Calculations on the (010) Rb$_3$BP$_2$ surface [No. 15] with r2SCAN+rVV10 yield a surface energy of 0.3 J/m².
With DFT-r2SCAN, we obtain for the (01-15) LN-type ZnTiO$_3$ surface a surface energy of 1.2 J/m².